Computed values

amorphous SiO2 with 4.1 OH per 100 Å² of surface, Mo(CO)6 adsorbed on a full inhibitor layer of butanoic acid (bound by nPrCOOH + OH* → C4H7O2* + H2O; 3.4 per nm²), 1.45 nm² of surface per supercell
functional: transition-state theory on optB88-vdW//r2SCAN+rVV10
remark: not checked against measurements; one patch of a glass that a learned potential made; the slab has a lower form; with estimated vibrations
molecular desorption activation energy from the local Arrhenius slope at 250 °C: 0.63 eV
lg(k_des/s⁻¹), molecular desorption, T = 150 °C: 8.9
lg(k_des/s⁻¹), molecular desorption, T = 250 °C: 10.4
lg(k_des/s⁻¹), molecular desorption, T = 350 °C: 11.3

amorphous Si3N4 with 4.3 NH2 and 4.3 NH per nm², bis(cyclopentadienyl)dimethylhafnium adsorbed on a full inhibitor layer of acetylacetone (enol) (bound by Hacac + NH2* → C5H7O2* + NH3; 3.4 per nm²), less one molecule per cell,, 1.16 nm² cell
functional: transition-state theory on ωB97M-V//r2SCAN+rVV10
remark: not checked against measurements; one patch of a glass that a learned potential made; the slab has a lower form; with estimated vibrations
molecular desorption activation energy from the local Arrhenius slope at 250 °C: 0.83 eV
lg(k_des/s⁻¹), molecular desorption, T = 150 °C: 7.9
lg(k_des/s⁻¹), molecular desorption, T = 250 °C: 9.8
lg(k_des/s⁻¹), molecular desorption, T = 350 °C: 11.1

clean Ru(0001) surface, bis(ethylcyclopentadienyl)ruthenium adsorbed on a full inhibitor layer of pyridine (bound by pyridine → pyridine*; 2.5 per nm²), 1.57 nm² of surface per supercell
functional: transition-state theory on r2SCAN+rVV10
remark: not checked against measurements; with estimated vibrations
molecular desorption activation energy from the local Arrhenius slope at 250 °C: 0.82 eV
log10(ν_des / s⁻¹) for desorption of the intact molecule at 250 °C: 18.2
lg(k_des/s⁻¹), molecular desorption, T = 150 °C: 8.5
lg(k_des/s⁻¹), molecular desorption, T = 250 °C: 10.4
lg(k_des/s⁻¹), molecular desorption, T = 350 °C: 11.6

bare W(110), MoCl5 adsorbed on a full inhibitor layer of butylphosphonic acid (bound by BuPO3H2 → PC4H10O3* + ½ H2; 5.4 per nm²), less one molecule per cell,, 1.48 nm² cell
functional: transition-state theory on optB88-vdW//r2SCAN+rVV10
remark: not checked against measurements; the adsorbed precursor is ionized, so this holds only at about one per cell; the reference layer relaxed to a lower form; with estimated vibrations
molecular desorption activation energy from the local Arrhenius slope at 400 °C: 2.28 eV
lg(k_des/s⁻¹), molecular desorption, T = 250 °C: -5.2
lg(k_des/s⁻¹), molecular desorption, T = 400 °C: -0.3
lg(k_des/s⁻¹), molecular desorption, T = 550 °C: 2.8